Simulation summary

rev-vdW-DF2 gives H2(ads) on (Al,Rh)-terminated RhAl(110) with I preadsorbed at 4.9 nm⁻² (slab area 1.01 × 10⁻¹⁴ cm² per cell) a shortest bond from adsorbate H to surface Rh of 1.72 Å and a H-H bond length within the adsorbate of 0.91 Å.